First-principles data

crystal & space group & functional & remark & Debye characteristic temperature from elastic data [K] \\
\hline
CoIn$_2$ & I4/mcm & r2SCAN & doubtful & 313.7 \\